[PET-MAD-S 1.6 (machine-learned potential)] ordered RbKZnSi0.5Ge0.5 [Cm], 67% unlike-species pairs, Cm ordering: ΔHf = -0.1 eV atom⁻¹
[HSE06] MnFeZn4 [Immm]: ΔHf = 0.0 eV atom⁻¹
[optB88-vdW] HfPt2Se5Te [Cm] (remark: doubtful: it includes the strain energy of another functional's geometry): ΔHf = -0.6 eV atom⁻¹
[WC] LiBGeS4 [C2] (remark: doubtful: it includes the strain energy of another functional's geometry): ΔHf = -0.5 eV atom⁻¹